DFT results

r2SCAN gives the Zr<sub>2</sub>Al<sub>3</sub>C<sub>4</sub>(10-10) surface [P6<sub>3</sub>/mmc] (Al<sub>2</sub>C (out of Al<sub>4</sub>C<sub>4</sub>) termination above AlC<sub>2</sub> (out of Zr<sub>2</sub>AlC<sub>2</sub>), 2 Zr (out of Zr<sub>2</sub>AlC<sub>2</sub>), Al<sub>2</sub>C<sub>3</sub> (out of Al<sub>4</sub>C<sub>4</sub>) and Zr<sub>2</sub>AlC<sub>2</sub>) a work function of 3.1 eV.
r²SCAN+U predicts that the BaCrF<sub>5</sub>(001) surface [P2<sub>1</sub>2<sub>1</sub>2<sub>1</sub>] (2 F termination above BaF) has a moment within spheres of topmost atoms (Cr) of 2.37 μB.
r²SCAN with HSE06 band edges predicts that interstitial Si in X2-Y2SiO5 [C2/c] has a transition level above valence band (+4/+2) of 3.07 eV, a transition level below conduction band (+4/+2) of 3.44 eV, a transition level above valence band (+2/0) of 4.46 eV, a transition level below conduction band (+2/0) of 2.05 eV, a transition level above valence band (0/-2) of 5.24 eV and a transition level below conduction band (0/-2) of 1.27 eV.
r²SCAN with HSE06 band edges gives a hydrogen vacancy (V<sub>H</sub>) in Li<sub>2</sub>PtH<sub>6</sub> [Fm-3m] a transition level above valence band (+1/0) of 2.48 eV, a transition level below conduction band (+1/0) of 1.42 eV, a transition level above valence band (0/-1) of 3.06 eV and a transition level below conduction band (0/-1) of 0.84 eV.
r²SCAN+rVV10 with HSE06 band edges predicts that As on Ge's site in GeSiS3 [P21/c] (in the growth that favours it most) has a formation energy with Fermi level in mid gap of 1.25 eV.
r2SCAN predicts that a neutral scandium vacancy (V<sub>Sc</sub>) in ZrNiAl-type ScRuSi (Sc-rich) has a defect formation energy of 3.8 eV.
r²SCAN+rVV10 predicts that InGa<sub>2</sub>Te<sub>3</sub> [C2/m] has an exfoliation energy of 14.3 meV/Å², an exfoliation energy of 59 meV/atom, a layer ionisation energy of 5.24 eV and a layer electron affinity of 3.61 eV.
r²SCAN with HSE06 band edges predicts that an aluminum vacancy (V<sub>Al</sub>) in chalcopyrite CuAlS<sub>2</sub> (remark: further charges may be stable) has a unpaired electrons (charge 0) of 3, a unpaired electrons (charge -1) of 2, a unpaired electrons (charge -2) of 1 and a unpaired electrons (charge -3) of 0.00.
r²SCAN+rVV10 predicts that a random substitutional alloy of W(S<sub>1−x</sub>O<sub>x</sub>)<sub>2</sub> (x = 0.2565) [R3m] has a mixing energy of 47.0 meV/atom, an interaction parameter of 0.370 eV per shared site, a density of 7.75 g/cm³ and a volume above Vegard's law of 5.9 %.
r²SCAN+rVV10 with HSE06 band edges predicts that Tb on Zn's site in MgZnSe2 [I-42d] (in the growth that favours it most) (remark: further charges may be stable) has a formation energy with Fermi level at valence band top (charge +1) of -0.52 eV and a formation energy with Fermi level at valence band top (charge -1) of 5.33 eV.
r2SCAN gives the (001) surface of La3Y2Mg3 [Immm] (ending in LaMg over Mg) a work function of 3.3 eV.
r²SCAN with HSE06 band edges gives interstitial Zr in Ca2Zr3O8 [C2/m] (remark: further charges may be stable) a transition level above valence band (+4/+3) of 3.75 eV, a transition level below conduction band (+4/+3) of 1.65 eV, a transition level above valence band (+3/+2) of 4.38 eV, a transition level below conduction band (+3/+2) of 1.01 eV, a transition level above valence band (+2/+1) of 4.42 eV and a transition level below conduction band (+2/+1) of 0.97 eV.